{"formula": "HN(CH3)2 adsorbate on Mo(111)", "xc": "optB88-vdW//rev-vdW-DF2", "remark": "the same calculation in rev-vdW-DF2 missed its lab check on binding energies", "Gibbs adsorption energy within the harmonic approximation at 200 °C and 10 Pa [eV]": -0.13, "Gibbs adsorption energy within the harmonic approximation at 300 °C and 10 Pa [eV]": 0.11, "Gibbs adsorption energy within the harmonic approximation at 400 °C and 10 Pa [eV]": 0.34}
{"formula": "SiF2 adsorbed on Ru(0001)", "xc": "r2SCAN+rVV10//rev-vdW-DF2", "remark": "the same calculation in rev-vdW-DF2 missed its lab check on binding energies", "Gibbs adsorption energy within the harmonic approximation at 200 °C and 10 Pa [eV]": -2.03, "Gibbs adsorption energy within the harmonic approximation at 300 °C and 10 Pa [eV]": -1.78, "Gibbs adsorption energy within the harmonic approximation at 400 °C and 10 Pa [eV]": -1.53}
{"formula": "CH3CH2CH3 adsorbed on Mo/Si-terminated tetragonal MoSi2(110)", "xc": "rev-vdW-DF2", "remark": "this method missed its lab check on binding energies", "Gibbs adsorption energy within the harmonic approximation at 200 °C and 10 Pa [eV]": 0.60, "Gibbs adsorption energy within the harmonic approximation at 300 °C and 10 Pa [eV]": 0.81, "Gibbs adsorption energy within the harmonic approximation at 400 °C and 10 Pa [eV]": 1.03}